Crystal  Space group  System  Method  Remark  W 4f core-level shift relative to the perfect crystal [eV]
2H-tungsten diselenide  -  selenium vacancy paired with an oxygen-for-selenium substitution (V_Se–O_Se), 2H polytype, at the measured lattice, charge 0, atom: W with 1 O at 2.05 Å and 4 Se at 2.53 to 2.54 Å, 2.1 Å from the defect  PBEsol ΔSCF on r2SCAN geometries  such values missed their lab check, which had only other elements  0.20
2H-WS2  P63/mmc  interstitial H, 2H polytype, at the measured lattice, charge +1, atom: W with 1 H at 1.85 Å and 6 S at 2.39 to 2.44 Å, 1.9 Å from the defect  HSE06 ΔSCF on r2SCAN geometries  such values missed their lab check, which had only other elements  0.86